Simulation summary

## Pd4CuIn (C2/m), neutral vacancy on the Cu sublattice, 36-atom cell
PBEsol results
average DOS within approximately ±0.4 eV of the Fermi level: 0.660 states/eV per atom

## SnZrBr6 (C2/m), nanosheet, 1 layer
MGGAC results
electron effective mass: 0.76 m0

## RbKMgSnTe4 (I222)
HSE06 results
cell volume per atom: 36 Å3/atom

## Al6AsSb5 (Cm)
r2SCAN results
a-axis length: 18.77 Å
unit-cell parameter b: 4.311 Å
lattice constant c: 8.621 Å

## La6Rh2CoAu (R3), Pt replacing Rh (next to 1 Au and 6 La), 1 in 8
vdW-DF-C09 results
remark: doubtful: it includes the strain energy of another functional's geometry
substitution energy E_sub: -0.6 eV

## (001)-oriented Ti4Nb3 surface (I4/mmm), 11.1 Å film
HSEsol results
remark: doubtful: it includes the strain energy of another functional's geometry
E_surf: 2.8 J/m^2

## LaRhPdSbAs, (100) surface slab, about 9 Å thick (on the ordered crystal's own axes)
LDA results
average DOS within approximately ±0.2 eV of the Fermi level: 0.627 states/eV per atom

## Ta2O5 (Cmmm), Mo substituting for Ta, 25% Mo
LDA results
M_tot per cell: 0.920 μ_B
maximum atom-resolved spin moment: 0.660 μ_B

## PtGe2 (P21/c)
HSE06 results
remark: doubtful: it includes the strain energy of another functional's geometry
ΔHf: -0.4 eV/atom

## (100)-oriented GdFe2B2 surface (I4/mmm), 5.4 Å film
PBEsol+SOC results
total magnetic moment per atom: 1.9 μB/atom

## (110)-oriented Y2SbTe surface (P4/mmm), 12.2 Å film
r2SCAN results
mean nearest-neighbour distance: 3.018 Å
slab thickness between the outermost nuclei: 9.621 Å
shortest interatomic distance: 2.940 Å

## FeNi5Pt8In2 (Fmmm)
MACE-MPA-0 (machine-learned potential) results
polycrystalline shear modulus in the Voigt-Reuss-Hill approximation: 68.52 GPa
VRH Young's modulus: 183.4 GPa
highest Γ-point phonon frequency of the simulation cell: 213.4 cm⁻¹
alloy formation enthalpy from the Pmmm parent compounds Fe3Pt4In and Ni3Pt4In: -24.05 meV/atom
Poisson's ratio from the Hill-averaged bulk and shear moduli: 0.338
aggregate compressional wave velocity VP: 4.289 km/s

## CoPtNiCuAl4 (I4mm)
r2SCAN results
mass density: 7.909 g cm⁻³
mean nearest-neighbour distance: 2.524 Å
a-axis length: 4.156 Å
lattice constant c: 23.54 Å
mean interatomic distance between cobalt and its 8 nearest neighbouring atoms: 2.564 Å
mean interatomic distance between platinum and its 8 nearest neighbouring atoms: 2.564 Å

## (010)-oriented Ca2Mg3Au2Ga surface (Cm), 6.5 Å film
HSE06 results
average DOS within approximately ±0.2 eV of the Fermi level: 0.414 states/eV per atom

## CaZn3Ga (I4mm), In replacing Ga, 1 in 5
AM05 results
remark: doubtful: it includes the strain energy of another functional's geometry
substitution energy E_sub: 0.4 eV

## Ni5InTe (P4/mmm), neutral Ni-on-Te antisite, 28-atom cell
TM results
average DOS within approximately ±0.4 eV of the Fermi level: 0.928 states/eV per atom
spin polarization ratio near the Fermi energy: -11.70 %
M_tot per cell: 1.333 μ_B
maximum atom-resolved spin moment: 0.568 μ_B

## AuCuSi2 (P2/m), neutral Si-on-Au antisite, 32-atom cell
HISS results
average DOS within approximately ±0.4 eV of the Fermi level: 0.168 states/eV per atom

## (10-10)-oriented Y3RhIn2Al3 surface (P-62m), 12.3 Å film
HSE06 results
workfunction: 3.5 eV

## ordered Ga0.75Al0.25P0.25As0.75 (P3m1), neutral vacancy on the Ga sublattice (next to 3 As and 1 P), 32-atom cell
SCAN results
calculated largest Eg near the Fermi energy: 0.741 eV
calculated energy of the lowest unoccupied state relative to the highest occupied state: 0.000 eV

## SrCoGe2 (R-3m), (11-20) surface, 4.0 Å film
PBEsol results
E_surf: 1.1 J/m^2

## KZrTe2 (R3m)
r2SCAN results
ΔHf: -1.2 eV/atom

## Zr3Co2PtAl3 (P-62m)
HSE03 results
average DOS within approximately ±0.2 eV of the Fermi level: 0.445 states/eV per atom

## RuRhCo (P3m1), Zn replacing Rh, 1 in 9
HSE06 results
remark: doubtful: the cells may be in different spin or electronic states, so their differences needn't come from the stated change
average DOS within approximately ±0.4 eV of the Fermi level: 0.637 states/eV per atom
spin polarization ratio near the Fermi energy: -6.13 %
M_tot per cell: 34.79 μ_B

## KHBr2 (I4/mcm)
PBEsol results
calculated VBM–CBM gap: 4.4 eV